{"formula": "ReMo", "sg": "P3m1, #156", "case": "at 8 GPa", "xc": "PBE", "density of states within about 0.2 eV of the Fermi energy [states/eV per atom]": 1.114, "mean magnitude of the group velocity on the Fermi surface [10⁵ m/s]": 3.752}
{"formula": "CuO", "sg": "P4₂/mmc, #131", "case": "+1% uniaxial strain along [100]", "xc": "PBE", "density of states within about 0.2 eV of the Fermi energy [states/eV per atom]": 0.560, "mean magnitude of the group velocity on the Fermi surface [10⁵ m/s]": 2.941, "strain energy [meV atom⁻¹]": 0.549, "tension-positive uniaxial stress [GPa]": 1.470}